Computed values

Compound  Space group  Method  Remark  Enthalpy of mixing ΔH_mix from the P4/mbm end members Cs2FI and Cs2HI [meV/atom]
Cs4HFI2  Cmmm, No. 65  PET-MAD-S 1.6+D3(BJ) (machine-learned potential)  doubtful: the cell and its end members may not have kept one structure  2.744